DFT results

r²SCAN on r²SCAN+rVV10 geometries run on a free-standing (001) film of 8 cation layers cut from tetragonal (P42/nmc) Hf0.5Zr0.5O2, indexed on a 3.6 × 3.6 × 5.2 Å cell, Hf and Zr in alternate planes, with 2 H2O taken up on each face per 26 Å² cell (remark: the same calculation in r2SCAN+rVV10 missed its lab check; it may have no barrier to the lower form; only metastable) finished: γ_surf (mean of both faces, relative to the crystal and free H2O at 0 K) = 0.0 J/m², [E(slab + n H₂O) − E(bare slab) − n E(H₂O)]/n = -1.158 eV
PBEsol on r²SCAN+rVV10 geometries run on freestanding (111)-oriented brookite (Pbca) TiO₂ film 6 cation layers thick, Miller indices referred to a 9.2 × 5.4 × 5.1 Å cell, clean surface (remark: not checked against measurements) finished: γ_surf (mean of both faces) = 0.9 J/m², abs(E_vac(top face) − E_vac(bottom face)) = 0.01 eV
PBEsol on r²SCAN+rVV10 geometries run on a free-standing (10-10) film of 12 cation layers cut from α (corundum, R-3c) Al2O3, indexed on a 4.8 × 4.8 × 13.0 Å cell, with 2 × (O replaced by 2 Cl) on each face per 62 Å² cell (remark: not checked against measurements) finished: γ_surf (mean of both faces, relative to the crystal and free HCl and H2O at 0 K) = 1.4 J/m², ΔE vs. bulk α (corundum, R-3c) and free HCl, H₂O, 0 K = 229.2 meV per cation, ΔE_rxn per O exchanged for 2 Cl (clean-slab reference, HCl consumed, H₂O formed, negative if favored) = -1.660 eV, abs(E_vac(top face) − E_vac(bottom face)) = 0.00 eV
r²SCAN+rVV10 run on a free-standing (101) film of 5 cation layers cut from tetragonal (P42/nmc) ZrO2, indexed on a 3.6 × 3.6 × 5.2 Å cell, with 4 × (O added as a peroxide) on each face per 45 Å² cell (remark: not checked against measurements; it may have no barrier to the lower form; only metastable) finished: γ_surf (mean of both faces, relative to the crystal and free O2 at 0 K) = 2.1 J/m², ΔE vs. bulk m-phase (P21/c) and free O₂ at 0 K = 662.2 meV per cation, energy change on O₂ uptake by the bare film to form peroxide, per oxygen atom added (negative if favored) = 0.467 eV, E − E_min (E_min: lowest energy found for this film) = 7 meV per cation, abs(E_vac(top face) − E_vac(bottom face)) = 0.14 eV, ionisation energy change ΔIE from the bare film (bulk band-edge reference, two-face average) = 0.38 eV